DFT results

crystal, case, theory, total spin population on the K atoms [electrons], total spin population on the O atoms [electrons], total spin population on the Zn atoms [electrons]
B4 ZnO, "K-for-Zn substitution, q = 0, S = 1/2, approximate Cs symmetry", HSE06 hybrid DFT, 0.02, 0.97, 0.01